Computed values

Q: What does r2SCAN meta-GGA give for Tl2Ni(CN)4 (P21/c)?
A: The main component Vzz of the EFG tensor at Tl is -2.30 ×10²¹ V/m², the thallium electric field gradient (EFG) asymmetry parameter is 0.59, the main component Vzz of the EFG tensor at Ni is -2.70 ×10²¹ V/m², the nickel electric field gradient (EFG) asymmetry parameter is 0.14, the absolute value of the nuclear quadrupole coupling constant of nickel is 10.6 MHz and the position of the highest-frequency peak in the nickel NQR spectrum is 5.31 MHz.

Q: What does r2SCAN+rVV10 give for Cs₃As₂S₄ (C2/c)?
A: The main component Vzz of the EFG tensor at As is -12.9 ×10²¹ V/m², the arsenic electric field gradient (EFG) asymmetry parameter is 0.10, the absolute value of the nuclear quadrupole coupling constant of arsenic is 97.3 MHz and the position of the highest-frequency peak in the arsenic NQR spectrum is 48.8 MHz.

Task: estimate the r2SCAN meta-GGA result for PdSiSb (P21/c).
Answer: main component Vzz of the EFG tensor at Pd 2.98 ×10²¹ V/m², palladium electric field gradient (EFG) asymmetry parameter 0.90, absolute value of the nuclear quadrupole coupling constant of palladium 47.6 MHz, position of the highest-frequency peak in the palladium NQR spectrum 12.8 MHz, main component Vzz of the EFG tensor at Si 4.80 ×10²¹ V/m² and silicon electric field gradient (EFG) asymmetry parameter 0.92

Task: estimate the r2SCAN+rVV10 result for Tl2MgSnS4 (I-42m).
Answer: main component Vzz of the EFG tensor at Tl -3.11 ×10²¹ V/m², thallium electric field gradient (EFG) asymmetry parameter 0.51, main component Vzz of the EFG tensor at Mg -1.01 ×10²¹ V/m², magnesium electric field gradient (EFG) asymmetry parameter 0.00, absolute value of the nuclear quadrupole coupling constant of magnesium 4.85 MHz and position of the highest-frequency peak in the magnesium NQR spectrum 1.45 MHz

Task: estimate the r2SCAN meta-GGA result for Sr₂MgRh₄Sb₃ (P4̄m2).
Answer: main component Vzz of the EFG tensor at Sr 1.91 ×10²¹ V/m², strontium electric field gradient (EFG) asymmetry parameter 0.33, absolute value of the nuclear quadrupole coupling constant of strontium 14.1 MHz, position of the highest-frequency peak in the strontium NQR spectrum 2.32 MHz, main component Vzz of the EFG tensor at Mg 0.55 ×10²¹ V/m² and magnesium electric field gradient (EFG) asymmetry parameter 0.00

Task: estimate the r2SCAN meta-GGA result for Mg2HfFeRh4 (P4/mmm).
Answer: main component Vzz of the EFG tensor at Fe 0.06 ×10²¹ V/m², iron electric field gradient (EFG) asymmetry parameter 0.00, main component Vzz of the EFG tensor at Rh -3.29 ×10²¹ V/m² and rhodium electric field gradient (EFG) asymmetry parameter 0.67

Task: estimate the r2SCAN+rVV10 result for SrEuI₄ (P2/m).
Answer: main component Vzz of the EFG tensor at Sr 1.08 ×10²¹ V/m², strontium electric field gradient (EFG) asymmetry parameter 0.08, absolute value of the nuclear quadrupole coupling constant of strontium 7.98 MHz, position of the highest-frequency peak in the strontium NQR spectrum 1.33 MHz, main component Vzz of the EFG tensor at Eu 2.06 ×10²¹ V/m² and europium electric field gradient (EFG) asymmetry parameter 0.02

Q: What does r2SCAN meta-GGA give for Fe₂Ni₈Cu (C2/m)?
A: The main component Vzz of the EFG tensor at Fe is -1.01 ×10²¹ V/m², the iron electric field gradient (EFG) asymmetry parameter is 0.10, the main component Vzz of the EFG tensor at Cu is -1.33 ×10²¹ V/m², the copper electric field gradient (EFG) asymmetry parameter is 0.65, the absolute value of the nuclear quadrupole coupling constant of copper is 7.09 MHz and the position of the highest-frequency peak in the copper NQR spectrum is 3.78 MHz.

Q: What does r2SCAN meta-GGA give for LaRhCuAl₂ (P4/nmm)?
A: The main component Vzz of the EFG tensor at Cu is 0.60 ×10²¹ V/m², the copper electric field gradient (EFG) asymmetry parameter is 0.00, the absolute value of the nuclear quadrupole coupling constant of copper is 3.17 MHz and the position of the highest-frequency peak in the copper NQR spectrum is 1.59 MHz.

Q: What does r2SCAN meta-GGA give for Li₂Sr₄Al₂Ta₂ON₈ (P2₁/c)?
A: The main component Vzz of the EFG tensor at Li is -0.26 ×10²¹ V/m², the lithium electric field gradient (EFG) asymmetry parameter is 0.08, the absolute value of the nuclear quadrupole coupling constant of lithium is 0.250 MHz, the position of the highest-frequency peak in the lithium NQR spectrum is 0.125 MHz, the main component Vzz of the EFG tensor at Al is 0.88 ×10²¹ V/m² and the aluminum electric field gradient (EFG) asymmetry parameter is 0.53.

Task: estimate the r2SCAN meta-GGA result for Sr2AlVO6 (Fm-3m).
Answer: main component Vzz of the EFG tensor at Sr 0.00 ×10²¹ V/m², main component Vzz of the EFG tensor at Al 0.00 ×10²¹ V/m², main component Vzz of the EFG tensor at V 0.00 ×10²¹ V/m², main component Vzz of the EFG tensor at O 4.39 ×10²¹ V/m², oxygen electric field gradient (EFG) asymmetry parameter 0.00 and absolute value of the nuclear quadrupole coupling constant of oxygen 2.72 MHz

Task: estimate the r2SCAN meta-GGA result for SrAgAsO₄ (Cmcm).
Answer: main component Vzz of the EFG tensor at Ag -10.1 ×10²¹ V/m², silver electric field gradient (EFG) asymmetry parameter 0.53, main component Vzz of the EFG tensor at Sr 2.65 ×10²¹ V/m², strontium electric field gradient (EFG) asymmetry parameter 0.75, absolute value of the nuclear quadrupole coupling constant of strontium 19.6 MHz and position of the highest-frequency peak in the strontium NQR spectrum 3.10 MHz

Task: estimate the r2SCAN meta-GGA result for HfCu4Zn4 (I4/mmm).
Answer: main component Vzz of the EFG tensor at Hf -15.1 ×10²¹ V/m², hafnium electric field gradient (EFG) asymmetry parameter 0.00, absolute value of the nuclear quadrupole coupling constant of hafnium 1233 MHz, position of the highest-frequency peak in the hafnium NQR spectrum 264 MHz, main component Vzz of the EFG tensor at Cu -2.15 ×10²¹ V/m² and copper electric field gradient (EFG) asymmetry parameter 0.30

Q: What does r2SCAN meta-GGA give for CaRh4Si3 (P4/mmm)?
A: The main component Vzz of the EFG tensor at Ca is -2.64 ×10²¹ V/m², the calcium electric field gradient (EFG) asymmetry parameter is 0.00, the absolute value of the nuclear quadrupole coupling constant of calcium is 2.61 MHz, the position of the highest-frequency peak in the calcium NQR spectrum is 0.559 MHz, the main component Vzz of the EFG tensor at Rh is -1.69 ×10²¹ V/m² and the rhodium electric field gradient (EFG) asymmetry parameter is 0.62.

Task: estimate the r2SCAN meta-GGA result for Hf3ZrAs4 (P3m1).
Answer: main component Vzz of the EFG tensor at Zr -3.01 ×10²¹ V/m², zirconium electric field gradient (EFG) asymmetry parameter 0.00, absolute value of the nuclear quadrupole coupling constant of zirconium 12.8 MHz and position of the highest-frequency peak in the zirconium NQR spectrum 3.84 MHz

Q: What does r2SCAN meta-GGA give for MoCr (Imma)?
A: The main component Vzz of the EFG tensor at Mo is 1.76 ×10²¹ V/m², the molybdenum electric field gradient (EFG) asymmetry parameter is 0.82, the absolute value of the nuclear quadrupole coupling constant of molybdenum is 0.935 MHz, the position of the highest-frequency peak in the molybdenum NQR spectrum is 0.255 MHz, the main component Vzz of the EFG tensor at Cr is 1.16 ×10²¹ V/m² and the chromium electric field gradient (EFG) asymmetry parameter is 0.86.

Task: estimate the r2SCAN+rVV10 result for CsMnZrS₃ (Cmcm).
Answer: main component Vzz of the EFG tensor at Cs 9.30 ×10²¹ V/m², cesium electric field gradient (EFG) asymmetry parameter 0.38, absolute value of the nuclear quadrupole coupling constant of cesium 0.772 MHz, position of the highest-frequency peak in the cesium NQR spectrum 0.163 MHz, main component Vzz of the EFG tensor at Mn -3.97 ×10²¹ V/m² and manganese electric field gradient (EFG) asymmetry parameter 0.19

Q: What does r2SCAN meta-GGA give for Y₂Rh₃Sb (P6₃/mmc)?
A: The main component Vzz of the EFG tensor at Y is 0.75 ×10²¹ V/m², the yttrium electric field gradient (EFG) asymmetry parameter is 0.00, the main component Vzz of the EFG tensor at Rh is -5.89 ×10²¹ V/m², the rhodium electric field gradient (EFG) asymmetry parameter is 0.04, the main component Vzz of the EFG tensor at Sb is -2.38 ×10²¹ V/m² and the antimony electric field gradient (EFG) asymmetry parameter is 0.00.

Task: estimate the r2SCAN+rVV10 result for Cs₂SnO₂ (P2₁2₁2₁).
Answer: main component Vzz of the EFG tensor at Sn -24.1 ×10²¹ V/m² and tin electric field gradient (EFG) asymmetry parameter 0.35

Q: What does r2SCAN meta-GGA give for BaSc₂(P₂O₇)₂ (P1̄)?
A: The main component Vzz of the EFG tensor at Ba is -11.2 ×10²¹ V/m², the barium electric field gradient (EFG) asymmetry parameter is 0.99, the absolute value of the nuclear quadrupole coupling constant of barium is 63.7 MHz, the position of the highest-frequency peak in the barium NQR spectrum is 36.6 MHz, the main component Vzz of the EFG tensor at Sc is -0.88 ×10²¹ V/m² and the scandium electric field gradient (EFG) asymmetry parameter is 0.70.

Q: What does r2SCAN+rVV10 give for RbSrCdBr5 (C2/c)?
A: The main component Vzz of the EFG tensor at Rb is 3.84 ×10²¹ V/m², the rubidium electric field gradient (EFG) asymmetry parameter is 0.15, the absolute value of the nuclear quadrupole coupling constant of rubidium is 12.4 MHz, the position of the highest-frequency peak in the rubidium NQR spectrum is 6.22 MHz, the main component Vzz of the EFG tensor at Sr is -5.54 ×10²¹ V/m² and the strontium electric field gradient (EFG) asymmetry parameter is 0.05.

Q: What does r2SCAN+U+rVV10 give for TlFe₂I₈ (C2/m)?
A: The main component Vzz of the EFG tensor at Tl is 3.06 ×10²¹ V/m², the thallium electric field gradient (EFG) asymmetry parameter is 0.67, the main component Vzz of the EFG tensor at Fe is -2.62 ×10²¹ V/m² and the iron electric field gradient (EFG) asymmetry parameter is 0.32.

Task: estimate the r2SCAN meta-GGA result for CuGeSiP3 (Cm).
Answer: main component Vzz of the EFG tensor at Cu 3.22 ×10²¹ V/m², copper electric field gradient (EFG) asymmetry parameter 0.47, absolute value of the nuclear quadrupole coupling constant of copper 17.1 MHz, position of the highest-frequency peak in the copper NQR spectrum 8.88 MHz, main component Vzz of the EFG tensor at Ge -4.59 ×10²¹ V/m² and germanium electric field gradient (EFG) asymmetry parameter 0.06

Task: estimate the r2SCAN meta-GGA result for SrCa(SO₄)₂ (P3̄m1).
Answer: main component Vzz of the EFG tensor at Sr -6.95 ×10²¹ V/m², strontium electric field gradient (EFG) asymmetry parameter 0.00, absolute value of the nuclear quadrupole coupling constant of strontium 51.3 MHz, position of the highest-frequency peak in the strontium NQR spectrum 8.55 MHz, main component Vzz of the EFG tensor at Ca -2.75 ×10²¹ V/m² and calcium electric field gradient (EFG) asymmetry parameter 0.00

Q: What does r2SCAN meta-GGA give for HgSbF6 (P42/mcm)?
A: The main component Vzz of the EFG tensor at Sb is 1.34 ×10²¹ V/m², the antimony electric field gradient (EFG) asymmetry parameter is 0.12, the absolute value of the nuclear quadrupole coupling constant of antimony is 17.5 MHz and the position of the highest-frequency peak in the antimony NQR spectrum is 5.25 MHz.

Q: What does r2SCAN meta-GGA give for Au₃Zn₄Ga (P4/mmm)?
A: The main component Vzz of the EFG tensor at Ga is -6.25 ×10²¹ V/m², the gallium electric field gradient (EFG) asymmetry parameter is 0.00, the absolute value of the nuclear quadrupole coupling constant of gallium is 25.9 MHz and the position of the highest-frequency peak in the gallium NQR spectrum is 12.9 MHz.

Task: estimate the r2SCAN meta-GGA result for GdBi₂O₄At (P4/mmm).
Answer: main component Vzz of the EFG tensor at At 31.0 ×10²¹ V/m² and astatine electric field gradient (EFG) asymmetry parameter 0.00

Q: What does r2SCAN+U give for clinopyroxene CaFeGe₂O₆?
A: The main component Vzz of the EFG tensor at Ge is -11.5 ×10²¹ V/m², the germanium electric field gradient (EFG) asymmetry parameter is 0.56, the absolute value of the nuclear quadrupole coupling constant of germanium is 54.7 MHz and the position of the highest-frequency peak in the germanium NQR spectrum is 8.89 MHz.

Q: What does r2SCAN meta-GGA give for LaCo₆Ga₆ (Immm)?
A: The main component Vzz of the EFG tensor at La is -6.83 ×10²¹ V/m², the lanthanum electric field gradient (EFG) asymmetry parameter is 0.75, the absolute value of the nuclear quadrupole coupling constant of lanthanum is 34.0 MHz and the position of the highest-frequency peak in the lanthanum NQR spectrum is 6.85 MHz.

Q: What does r2SCAN meta-GGA give for Pb₂RhF₇ (P2₁/c)?
A: The main component Vzz of the EFG tensor at Rh is -2.12 ×10²¹ V/m² and the rhodium electric field gradient (EFG) asymmetry parameter is 0.89.

Task: estimate the r2SCAN meta-GGA result for AgGa₈Al₅ (I4̄).
Answer: main component Vzz of the EFG tensor at Ag -5.71 ×10²¹ V/m² and silver electric field gradient (EFG) asymmetry parameter 0.00

Q: What does r2SCAN meta-GGA give for HoCuIn (P6̄2m)?
A: The main component Vzz of the EFG tensor at In is -6.81 ×10²¹ V/m², the indium electric field gradient (EFG) asymmetry parameter is 0.13, the absolute value of the nuclear quadrupole coupling constant of indium is 127 MHz and the position of the highest-frequency peak in the indium NQR spectrum is 21.1 MHz.